DFT results

Sc6NiRh5 (Immm) / r2SCAN meta-GGA / 3d-projected electron count per Sc site in the occupied bands 1.8 / centre of gravity of the occupied Sc 3d states with respect to the Fermi energy -2.67 eV / 3d-projected electron count per Ni site in the occupied bands 8.9 / centre of gravity of the occupied Ni 3d states with respect to the Fermi energy -2.09 eV / 4d-projected electron count per Rh site in the occupied bands 8.4 / centre of gravity of the occupied Rh 4d states with respect to the Fermi energy -2.99 eV
Cu1 Ni6 Zn3 (P21/m) / r2SCAN meta-GGA / mean Bader effective charge QB of Ni -0.13 e / mean Bader effective charge QB of Cu -0.02 e / mean Bader effective charge QB of Zn 0.26 e
Mg2Ir2Ga (Immm) / r2SCAN meta-GGA / plasma frequency ωp 4.39 eV / vF,rms 6.20 ×10⁵ m/s / λ × ρ0 17.4 ×10⁻¹⁶ Ω m² / ωp,min 3.11 eV / maximum plasma frequency 5.54 eV / figure of merit ρλ along the optimal transport axis 13.3 ×10⁻¹⁶ Ω m²
CuPaSn2S5 (Cmc21) / r²SCAN+rVV10 shifted to the HSE06 gap / RI at 589 nm (along a) 3.62 / index of refraction along b at a wavelength of 589 nm 3.79 / refractive index for 589 nm light polarised parallel to the c-axis 3.42
Ag2 Au1 Sc3 (P4/mmm) / r2SCAN meta-GGA / mean Bader effective charge QB of Sc 1.59 e / mean Bader effective charge QB of Ag -1.49 e / mean Bader effective charge QB of Au -1.79 e
ordered NaSr0.5Ca0.5Cl3 (R3) / r²SCAN+rVV10 shifted to the HSE06 gap / static refractive index n(0) 1.62 / optical permittivity ε_opt 2.63 / real part of the complex refractive index at 589 nm 1.64 / optical anisotropy Δn in the long-wavelength limit 0.006 / birefringence Δn at 589 nm 0.007 / Abbe number Vd 47
ordered Ba0.75Sr0.25O (Pm-3m) / r2SCAN meta-GGA / average atomic basin volume of barium from Bader analysis 24.3 Å³ / average atomic basin volume of strontium from Bader analysis 18.9 Å³ / average atomic basin volume of oxygen from Bader analysis 17.8 Å³
Ca1 Ge2 Pt1 Ru1 (I-4m2) / r2SCAN meta-GGA / 4p-projected electron count per Ge site in the occupied bands 3.0 / centre of gravity of the occupied Ge 4p states with respect to the Fermi energy -3.91 eV